Calculated properties

Task: estimate the DFT-PBEsol result for Br_Se (site 2 of 2) in Zn4SSe3 (I-42m) (1 out of 12).
Answer: energy of substitution 1.37 eV

Q: What does DFT-PBEsol give for neutral Au_In (5-fold site) in BaAuIn3 (I4mm) (25-site supercell)?
A: The density of electronic states g(E) within roughly 0.4 eV on either side of the Fermi level is 0.456 states/eV per atom.

Q: What does DFT (r2SCAN) give for the Sr2LuNbO6 double perovskite(010) surface (d_slab = 8.7 Å)?
A: The ionization potential (IP) is 5.78 eV.

Task: estimate the DFT-PBEsol result for LuSb2O4Cl (P4/mmm).
Answer: calculated maximum gap around the Fermi energy 0.821 eV and calculated occupied-unoccupied gap 0.821 eV

Task: estimate the MACE-MPA-0 (machine-learned potential) result for Hg substituting for In (site 2 of 4) in In4Ga2AsSb5 (P3m1) (1 in 12).
Answer: energy of substitution 0.51 eV

Task: estimate the HISS result for the Nb3Ru4Al(110) surface (P4/mmm) (d_slab = 10.8 Å) (remark: doubtful: it includes the strain energy of another functional's geometry).
Answer: surface energy σ 2.48 J/m²

Task: estimate the hybrid DFT (HSE06) result for the Hf2Ni2Zn3(100) surface (C2/m) (d_slab = 8.2 Å).
Answer: density of electronic states g(E) within roughly 0.2 eV on either side of the Fermi level 0.480 states/eV per atom

Q: What does DFT (r2SCAN) give for S substituting for O in Li8NbO6 (R-3) (16.7% S) (remark: doubtful: a missing or small moment may come from starting with too little spin, or none)?
A: The density of electronic states g(E) within roughly 0.4 eV on either side of the Fermi level is 0.282 states/eV per atom.